DFT results

Pt3FeV2, slab model of the (010) surface, approximately 11 Å in thickness, {110}-oriented in the parent tetragonal frame, cobalt in place of the outermost platinum; PBEsol (remark: doubtful); work function: 4.30 eV
Bi2Ca3Sb (10-10) in #193, 21.5-Å-thick slab; r²SCAN+SOC (remark: doubtful); work function: 3.61 eV
ordered W0.5Mo0.5S1.5Se0.5, Br_Se center in a sheet, substituted fraction x = 1/6; TM (remark: doubtful); work function: 3.84 eV
ZrCl in P-3m1, sheet, 2 layers; r²SCAN+D3(BJ); work function: 4.50 eV
Ni2PdCo (11-20) in #187, 7.7-Å-thick slab; vdW-DF-C09; work function: 4.44 eV
InZnAg2 (100) in #139, 8.3-Å-thick slab; GAM; work function: 4.10 eV
PdBaGe2 (11-20) in #166, 8.6-Å-thick slab; r²SCAN+SOC; work function: 3.21 eV
Mo5W6Nb (001) in #71, 13.4-Å-thick slab; r²SCAN+SOC; work function: 4.68 eV
Al2Rh3W, slab model of the (101) surface, thickness ≈ 11 Å, indexed as {301} in the underlying tetragonal cell; PBEsol; work function: 4.11 eV
Ti4CoZn3 in P4/mmm, (110) surface, 10.7 Å film; PBEsol; work function: 4.28 eV
MgZrSb, (001) film, about 7 Å thick (on the ordered crystal's own axes), with Y for the outermost Mg; HSE06; work function: 2.56 eV
NiCoZr2 (010) in #11, 8.0-Å-thick slab; HSE12; work function: 3.95 eV
CoMn3, slab model of the (0001) surface, approx. thickness 8 Å, Ru instead of the outermost Co; r²SCAN; work function: 5.09 eV
NbPtPd4 in Cmmm, (100) surface, 7.8 Å film; OFR2; work function: 4.76 eV
Fe5VTi4 (101) in #123, 11.4-Å-thick slab; r²SCAN (remark: doubtful); work function: 3.76 eV
NiNb (110) in #123, 3.8-Å-thick slab; HISS+SOC; work function: 3.84 eV
AgMgSr, slab model of the (100) surface, around 8 Å in thickness, indices relative to the ordered structure's axes, outermost Ag exchanged for Pt; HSE06; work function: 3.26 eV
AlNiCoRu (100) in #119, 7.2-Å-thick slab; PBEsol; work function: 4.68 eV
Ga3NiMg2 (010) in #63, 4.2-Å-thick slab; LDA; work function: 3.99 eV
BaSbAs (010) in #11, 4.3-Å-thick slab; HSE06; work function: 3.90 eV
CuSn2 in Fm-3m, (111) surface, 11.1 Å film; HSEsol; work function: 4.22 eV
HfSnS2Te2 in P2/m, sheet, 2 layers; r²SCAN+rVV10 (remark: doubtful); work function: 5.47 eV
Al5CuRu4 (101) in #123, 11.8-Å-thick slab; r²SCAN; work function: 3.82 eV
Sn2Au2CuAg (010) in #67, 19.9-Å-thick slab; vdW-DF3-opt2; work function: 4.73 eV
Ru2RhCoAl4 in R3m, (11-20) surface, 6.2 Å film; r²SCAN; work function: 4.72 eV
Mo2W3V3 (100) in #71, 7.7-Å-thick slab; r²SCAN+rVV10+SOC; work function: 4.13 eV
AlFeCr2 (110) in #216, 8.0-Å-thick slab; WC (remark: doubtful); work function: 4.60 eV
MgBa3Ge2 (010) in #72, 7.7-Å-thick slab; LDA; work function: 2.22 eV
Cu3Ag (001) in #74, 14.7-Å-thick slab; r²SCAN; work function: 4.48 eV
Cu2Ag (11-20) in #164, 5.4-Å-thick slab; LDA; work function: 4.47 eV
MoCuO4 (110) in #63, 14.4-Å-thick slab; PBEsol; work function: 5.01 eV
Sn4CuTi (101) in #124, 4.2-Å-thick slab; PBEsol; work function: 4.15 eV